Q: What does r²SCAN+rVV10 give for a surface Si atom (bonded to 3 Si, and to F of the adsorbate; 2.0 Å below the adsorbate-free surface's top heavy atom) beside reacted HfF4 (turned into ClF4Hf (with Cl from the slab, on Si)) on Cl-terminated Si(100)-(2×1) (one Cl per dimer atom) (coverage 0.85 per nm²) (remark: other products may be lower)?
A: The d$_{min}$(Si–Si) is 2.34 Å, the maximum bond distance r$_{max}$(Si–Si) is 2.40 Å and the d(Si–F_ads) is 1.65 Å.